Calculated properties

Cs₄IrRhBr₁₀ (#139) by r2SCAN meta-GGA -> total magnetic moment per atom 0.03 μ_B/atom
Ti₄Al (#15) by mBEEF (remark: doubtful: the average over energy may be far from the value at the Fermi level itself, and can even change the other way) -> average DOS within approximately ±0.4 eV of the Fermi level 1.236 states/eV per atom
Ba₂Pd₄AuGe₃ (#115) by r2SCAN meta-GGA -> average DOS within approximately ±0.4 eV of the Fermi level 0.497 states/eV per atom
YZr₂Zn (#99) by r2SCAN meta-GGA -> V/N 23.1 Å^3/atom
YNi₂Zn₄, (100)-cut slab, roughly 10 angstroms thick, using the ordered phase's crystallographic axes, outermost zinc atoms replaced by magnesium by HSE06 hybrid DFT -> work function 3.65 eV
Rb(001) surface (#139), 16.0 Å thin film by r2SCAN+SOC -> theoretical band gap 0.00 eV; vs lab value: bulk Rb (Im-3m): band gap = 0 eV (a metal, no gap)
CoI3 (R-3), sheet, 3 layers by GW (G0W0@r2SCAN) -> theoretical E_g^dir 2.312 eV
LaInOSe₂ (#39), Y_La, 1/8 substitution by r2SCAN meta-GGA -> a-axis length 13.43 Å, unit cell dimension b 5.804 Å, c 5.886 Å, average distance from the impurity site to the 4 nearest atoms 2.261 Å, change in average atomic volume -1.082 %
Zr₄InC₂S (#187) by HSE06 hybrid DFT -> average DOS within approximately ±0.4 eV of the Fermi level 0.203 states/eV per atom
InGa₂Al₃As₆ (#146), Ge_As (site 3 of 4), 1/24 substitution by r2SCAN meta-GGA -> a-axis length 7.019 Å, c 20.01 Å, average distance from the impurity site to the 4 nearest atoms 2.438 Å, change in average atomic volume 0.160 %
WFe4Zn (F-43m), Co substituting for Fe, 1 in 16 by DFT (PBEsol) -> substitution energy 0.08 eV
Se (#221), I_Se, 1/32 substitution by SCAN -> average DOS within approximately ±0.4 eV of the Fermi level 0.516 states/eV per atom